First-principles data

- cobalt–indium neutral-atom pair in isolation, lowest-energy electronic solution found: scalar-relativistic r2SCAN ε_HOMO(R = 2.2 Å) -4.25 eV
- the reaction SiHF2* → SiHF* + F* on Si-terminated hexagonal MoSi2(10-11): harmonic transition-state theory on RPBE//rev-vdW-DF2 (remark: the surface itself rearranges; a pose with a barely broken bond is lower) lg(k_fwd/s⁻¹) at 200 °C 13.0, lg(k_fwd/s⁻¹) at 300 °C 13.1, lg(k_fwd/s⁻¹) at 400 °C 13.1